Computed values

According to r²SCAN+rVV10, hexagonal Al5C3N (P63/mmc) has a ΔH_f of -0.50 eV/atom. At the HSE06 level, SrZrN2 (R-3m) shows a calculated bandgap of 1.17 eV. According to PBEsol, trigonal Zr36Cd18N19 (zirconium cadmium nitride) (P3m1) has a total magnetic moment per atom of 0.00 μB per atom. According to r2SCAN, tetragonal LaMg2TaN4 (lanthanum magnesium tantalum nitride) (I-42m) has a density of 6.31 g/cm3, a ΔE vs. competing phases of 40 meV atom⁻¹ and a cohesive energy of 5.64 eV/atom. At the r2SCAN level, orthorhombic Ru4Ga3Ge (ruthenium gallium germanide) (Pmmm) shows a bulk elastic modulus of 226 GPa. According to r2SCAN, ilmenite-type ZnGeO3 (R-3) has an average volume per atom of 9.9 A^3/atom. At the r2SCAN level, rhombohedral intermetallic LiScRh4Ga2(01-15) surface (R-3m) shows a specific surface energy of 1.85 J/m². According to r²SCAN+D4, LaBiOS2 (P21/m) has a total magnetic moment per atom of 0.00 μB per atom. At the r2SCAN level, the (111) surface of Zn2Ge3O8 (Cc) (remark: may be polar) shows a specific surface energy of 1.70 J/m². At the r2SCAN level, hexagonal RbB4CN3 (P-62m) shows a density of 2.35 g/cm3, a ΔE vs. competing phases of -4 meV atom⁻¹ and a cohesive energy of 6.27 eV/atom. According to r2SCAN, the (103) surface of RhSn4 (I41/acd) has a specific surface energy of 0.72 J/m². At the r2SCAN level, rhombohedral Th3As3Te(02-21) surface (R3c) (remark: on the As side of (02−21), with the saddle 0.21 eV below the gas) shows a r2SCAN activation energy for NH3 dissociation from the gas phase of 0.00 eV.